First-principles data

Formula & Symmetry & Case & Method & Remark & Result \\
\hline
orthorhombic Pt$_3$Cs$_2$S$_4$ & No. 69 & $\mathrm{Pt_{S}}^{×}$, pure-element reservoirs, 36-atom supercell & r2SCAN+SOC & doubtful: it includes the strain energy of another functional's geometry & E$_{form}$ 3.26 eV \\
Cs3BiTe3 & R3m & - & WC & - & electron effective mass 0.48 m₀ \\
CaPt7Bi2P2 & I4/mmm & - & HSEsol & - & D(E) averaged from about 0.4 eV below to about 0.4 eV above E$_F$ 0.287 states/eV per atom \\
orthorhombic Zn$_2$CuAu(100) surface & No. 59 & 6.6 Å slab & DFT (PBEsol) & - & γ$_{surf}$ 1.07 J/m² \\
tetragonal AlAu$_2$Y$_3$ & No. 123 & - & mBEEF & - & calculated band gap E$_g$ 0.00 eV \\
Cd2ZnTe3 & C2 & Bi substituting for Cd (site 1 of 3), 12.5% Bi & r2SCAN+D3(BJ)-ATM & - & calculated maximum gap around the Fermi energy 0.997 eV; calculated E$_{LUMO}$ − E$_{HOMO}$ 0.000 eV \\
tetragonal Ga$_2$AgAu$_7$Sb$_2$ & No. 139 & - & r2SCAN meta-GGA & - & D(E) averaged from about 0.4 eV below to about 0.4 eV above E$_F$ 0.379 states/eV per atom \\
Al & - & thin film exposing the (10-11) face, ca. 11 Å thick, outermost aluminum exchanged for indium & BEEF-vdW & - & work function 4.14 eV \\
rhombohedral TaAl$_2$NaO$_6$ & No. 148 & - & HSE06 hybrid DFT & - & calculated band gap E$_g$ 6.06 eV \\
monoclinic Mo$_2$BaO$_6$ & No. 12 & - & DFT (PBEsol) & - & calculated band gap E$_g$ 1.32 eV \\
monoclinic WZn$_2$O$_4$(001) surface & No. 15 & 6.5 Å slab & SOGGA & doubtful: the cells may differ in a second way, such as a distortion that only some of them made, so their differences needn't come from the stated change & electron affinity 3.48 eV \\
orthorhombic Al$_2$GaInSb$_4$ & No. 38 & - & HSE06 hybrid DFT & - & calculated maximum gap around the Fermi energy 1.072 eV; calculated E$_{LUMO}$ − E$_{HOMO}$ 1.072 eV \\
SrPtAs & I41md & - & r2SCAN meta-GGA & - & unit-cell parameter a 4.325 angstrom; unit-cell edge length c 14.90 angstrom; ρ 8.527 g/cm3; mean nearest-neighbor separation 2.748 angstrom; shortest interatomic distance 2.484 angstrom \\
monoclinic Al$_3$In$_3$P$_5$Sb & No. 8 & $\mathrm{Li_{i}}^{×}$, pure-element reservoirs, 36-atom supercell & MACE-MPA-0 (machine-learned potential) & - & E$_{form}$ -0.10 eV \\
monoclinic ordered Hf$_{0.5}$Ti$_{0.5}$S$_2$(100) surface & No. 4 & 17.4 Å slab & HSE06 hybrid DFT & - & calculated band gap E$_g$ 1.29 eV \\
rhombohedral ordered ScTe$_{0.5}$Se$_{0.5}$ & No. 160 & $\mathrm{I_{Te}}$, sublattice concentration 1/7 & r2SCAN+SOC & - & D(E) averaged from about 0.4 eV below to about 0.4 eV above E$_F$ 0.571 states/eV per atom \\
cubic Sn$_3$La$_4$ & No. 220 & $\mathrm{Al_{Sn}}$, sublattice concentration 1/12 & BEEF-vdW & doubtful: it includes the strain energy of another functional's geometry & substitutional energy 1.51 eV \\
KHfO3 & C2/c & (010) surface, 11.4 Å film & DFT (PBEsol) & - & electron affinity 2.41 eV \\
orthorhombic Ti$_4$MgN$_5$(001) surface & No. 71 & 22.4 Å slab & HISS & - & work function 3.14 eV \\
orthorhombic AuAgLa$_3$ & No. 63 & - & HSE06 hybrid DFT & - & compression modulus 32 GPa \\
tetragonal Sn$_3$YLa$_4$(100) surface & No. 140 & 12.4 Å slab & r2SCAN meta-GGA & - & work function 3.14 eV \\
trigonal La$_3$N$_2$S & No. 164 & $\mathrm{Vac_{N}}^{×}$, 24-atom host supercell & r2SCAN+SOC & - & D(E) averaged from about 0.4 eV below to about 0.4 eV above E$_F$ 0.394 states/eV per atom \\
tetragonal In$_3$AgAs$_2$S$_2$ & No. 115 & $\mathrm{P_{As}}$, sublattice concentration 1/8 & HSE06 hybrid DFT & - & calculated maximum gap around the Fermi energy 0.717 eV; calculated E$_{LUMO}$ − E$_{HOMO}$ 0.717 eV \\
tetragonal NbLuO$_4$ & No. 141 & - & HSE06 hybrid DFT & doubtful: two programs disagree under PBEsol & ΔE$_f$ -3.21 eV/atom \\